First-principles data

Na₆Al₂As₃P (Cm) by HSEsol (remark: doubtful: it includes the strain energy of another functional's geometry) → excess enthalpy over a mechanical mixture of Ibam Na₃AlAs₂ and Ibam Na₃AlP₂ 0.748 meV/atom
Mo2B3 (Imm2) by HSE06 → lowest Γ-point phonon frequency excluding acoustic modes (imaginary reported as negative) 191.8 cm⁻¹
Ga₅As₃Se₃ (Pmm2) by PBEsol+D3(BJ) → calculated electronic band gap 0.42 eV [experiment: Ga2.5As1.5Se1.5 (alloy, sphalerite, F-43m): band gap 1.6 eV (conductivity and Hall vs temperature)]
Ca₈AgPd₃ (P422) by r2SCAN (remark: without LO-TO splitting) → highest-frequency Γ mode without LO–TO splitting 205 cm⁻¹
LiAgO₂ (Pmna) by HSE06 → E_f -0.65 eV per atom
Sc2InYN4 (C2/m) by PBEsol (remark: doubtful) → average high-frequency dielectric constant 9.756, average lattice thermal conductivity at 300 K 8.989 W/(m K), average lattice thermal conductivity of the isotopically pure crystal at 300 K 8.993 W/(m K), directionally averaged long-wavelength refractive index 3.123
TaF₂Cl₂ (P2/c), at 4.5 GPa by rVV10 → density of states N(E) averaged over approximately EF ± 0.2 eV 0.455 states/eV per atom
MgHgZn₂S₄ (R3m) by PBEsol (remark: doubtful: two programs disagree under PBEsol) → lattice thermal conductivity in the c direction at 300 K 0.673 W/(m K)
ZrTiSe4 (P2/m), -3% uniaxial strain along [010] by optB88-vdW → lowest Γ-point phonon frequency excluding acoustic modes (imaginary reported as negative) -100.0 cm⁻¹
WHfMoO₆ (P1) by r2SCANh (remark: not the ground state) → average volume per atom 18.1 Å^3/atom
HfMoZrCN₂ (Cmcm), at 16 GPa by TM → density of states N(E) averaged over approximately EF ± 0.4 eV 0.508 states/eV per atom
YHBr₂ (P6₃/mmc), +1.2% biaxial strain parallel to (0001) by HSE06+D3 → average volume per atom 23.0 Å^3/atom